Computed values

r²SCAN+rVV10 predicts that Im-3m Ta(110) on I-42d AgAlSe2(110) (remark: this method failed a lab check: work of separation) has a work of separation of 2.41 J m-2.
r²SCAN gives Zr in Ag at 450 K a segregation free energy at grain boundaries (ΔF_seg) of -0.159 eV, an E_seg at the most stable site of -0.243 eV and a misfit volume ΔV of 4.83 Å^3.